First-principles data

[r²SCAN with HSE06 band edges] fluorite ceric oxide, Ce-site C, in the growth that favours it most, with chemical potentials relative to the elements of -1.97 eV for C and -8.97 eV for Ce (remark: not checked against measurements): formation energy with Fermi level in mid gap = 2.85 eV
[r²SCAN with HSE06 band edges] rutile SnO2 [P42/mnm], Si on O's site, with the pure elements as reservoirs (remark: an unsure finite-size correction; not checked against measurements): formation energy with Fermi level in mid gap = 0.40 eV, most stable charge with Fermi level in mid gap = 4 e
[rev-vdW-DF2 with HSE06 band edges] rhombohedral YOF [R-3m], interstitial P, with the pure elements as reservoirs (remark: a lower state may be missing; not checked against measurements): formation energy with Fermi level in mid gap = 5.16 eV, most stable charge with Fermi level in mid gap = 1 e
[HSE06] ZrO2 [Pca21], Mo on Zr's site, with the pure elements as reservoirs (remark: a hybrid suits this metal reservoir poorly; not checked against measurements): formation energy with Fermi level in mid gap = 5.64 eV, most stable charge with Fermi level in mid gap = 0.00 e, formation energy with Fermi level at valence band top (charge +2) = 0.70 eV, formation energy with Fermi level at valence band top (charge +1) = 3.05 eV, formation energy with Fermi level at valence band top (charge 0) = 5.64 eV, formation energy with Fermi level at valence band top (charge -1) = 9.47 eV